Computed values

derived from AMSET without the carriers' screening of phonons (r2SCAN's bands fitted to HSE06's, with spin-orbit coupling), and from the phonons' Boltzmann equation (r2SCAN+rVV10) gives tetragonal ordered In₀.₅Al₀.₅P in No. 122 (temperature: 300) a maximum figure of merit zT under electron doping at 300 K based on the computed lattice thermal conductivity of 0.01.